First-principles data

According to r²SCAN+rVV10, one Rh atom on free-standing pristine monolayer 1H-MoTe2 (at its deepest site) has an absolute out-of-plane displacement from the sheet mid-plane of 0.00 Å, a Bader charge of Rh of -0.37 e, an atomic moment of rhodium by Hirshfeld analysis of 0.04 Bohr magnetons, a total magnetization of 1 Bohr magnetons, a d_min(Rh–Mo) of 2.49 Å and a d_min(Rh–Te) of 2.57 Å.

According to ωB97M-V/SMD//B3LYP-D4, the aqueous Ga(OH)2(H2O)-OGa(OH)2(H2O) + HF2⁻ reaction (Ga–O cleavage, Ga2O3 cluster model) (1 M etchant, 3 more waters treated explicitly, bond from the metal to the incoming group forms first) (remark: this method missed its lab check; in ωB97M-V/SMD it lies below a neighboring minimum, so is no barrier from that side; includes the metal's uptake of water; the metal may hold too few waters; forms with a further bridge, which can be much lower, were left out) has a G_rel of the Ga–F bond-forming, H-transfer transition state TS1 (25 °C, zero at separated reactants) of 7.7 kJ mol⁻¹, a Gibbs energy change from the separated reactants to transition state 2 (formation of the Ga–F bond accompanied by hydrogen transfer) at 25 °C of -12.7 kJ mol⁻¹ and a relative Gibbs energy of TS3 (Ga-O scission, 25 °C, separated reactants = 0) of -17.2 kJ mol⁻¹.

At the transition-state theory on RPBE//r²SCAN+rVV10 level, the reaction SiH3(g) + Cl* → SiH3Cl(g) (abstraction by a radical) at a surface Si atom on Cl-passivated Si(001)-(2×1) (cell cross-section 2.36 nm² parallel to the surface) (remark: r2SCAN+rVV10 missed its lab check on barriers; a barrierless path may exist) shows a decadic logarithm of the rate per available site in 1/s, from the gas phase over the barrier, at 1 Torr and 400 °C of 1.6, a decadic logarithm of the rate per available site in 1/s, from the gas phase over the barrier, at 1 Torr and 600 °C of 2.1, a decadic logarithm of the rate per available site in 1/s, from the gas phase over the barrier, at 1 Torr and 800 °C of 2.5 and a decadic logarithm of the rate per available site in 1/s, from the gas phase over the barrier, at 1 Torr and 1000 °C of 2.8.

According to PBEsol ΔSCF on r²SCAN+rVV10 geometries, a B atom (in BF2; bonded to 2 F, and to O of the surface) of reacted BF3 (split into BF2 (on O) and F (on Si)) on dried non-crystalline SiO2 with strained, surface-exposed Si and free OH at an areal density of 1.4 nm⁻² (coverage = 0.69/nm2) (remark: its lab check passed, but had no case like this; one small patch, and a learned potential made the glass; the surface is metastable, as it has a lower form; other products may be lower) has a B 1s binding energy (referenced to the vacuum level of the adsorbate-free surface, calibrated to one measured line) of 200.77 eV.